Calculated properties

Crystal  Symmetry  Case  Theory  Work function [eV]
GdSi2  I41/amd  (112) surface  DFT (r2SCAN)  4.02
PbNi<sub>2</sub>Lu<sub>4</sub>Ge<sub>4</sub>(40-1) slab  C2/m, monoclinic  ISPIN = 1  DFT (r2SCAN)  4.21